Calculated properties

[DFT-r2SCAN] Mg2InCr3S8 (space group No. 166): energy of formation = -1.19 eV/atom
[DFT-r2SCAN] Sc2BiSe (space group No. 166): energy of formation = -1.29 eV/atom
[DFT-r2SCAN] LiFe6Ge5 (space group No. 166): energy of formation = -0.10 eV/atom
[r²SCAN+rVV10] Sc2AsSe (space group No. 194): energy of formation = -1.79 eV/atom
[DFT-r2SCAN] KAg7Cd4Ge4S16 (space group P1): energy of formation = -0.49 eV/atom
[r²SCAN+rVV10] SrSe2S (space group P-421m): energy of formation = -1.14 eV/atom
[r²SCAN+rVV10] Sc6IrO12 (space group No. 148): energy of formation = -3.25 eV/atom
[rev-vdW-DF2] Pb2InI5 (space group No. 140): energy of formation = -0.59 eV/atom
[DFT-r2SCAN] Ba3GaN3 (space group No. 176): energy of formation = -0.69 eV/atom
[DFT-r2SCAN] Nb2Ni3Ga (space group No. 194): energy of formation = -0.33 eV/atom
[r²SCAN+rVV10] Mg3Rh2Cu (space group No. 164): energy of formation = -0.37 eV/atom
[DFT-HSE06] LaGaO3 (space group Imma): energy of formation = -2.80 eV/atom
[DFT-r2SCAN] Ti5Ru6Al (space group No. 71): energy of formation = -0.86 eV/atom
[HSEsol] Mg8Ga16Te16Se15S (space group No. 1): energy of formation = -0.74 eV/atom
[r²SCAN+rVV10] wurtzite LiI: energy of formation = -1.36 eV/atom; vs measured: LiI (Fm-3m): formation enthalpy -64.8 kcal/mol (single crystal, 298 K)
[r²SCAN+rVV10] Tl2ThTe3 (space group C2/m): energy of formation = -0.93 eV/atom